DFT results

We ran PBE on a (100) film of NiSb2 (about 10 Å thick, with As for the outermost Sb) and found that its mean density of states in a window of roughly ±0.2 eV centred on E_F is 0.328 states/eV per atom.